* bare (111) slab of bixbyite-phase In2O3, surface O atom (bonded to 2 In, and to N of the adsorbate; 0.1 Å below the adsorbate-free surface's top heavy atom) beside reacted NF3 (split into NO (with O from the slab, on O) and 3 × F (on In)), 0.56 nm⁻² coverage: r²SCAN+rVV10 (remark: other products may be lower) length of the shortest oxygen–indium bond 2.23 Å, d_max(O–In) 2.37 Å, O(surface)-N(adsorbate) bond distance 1.43 Å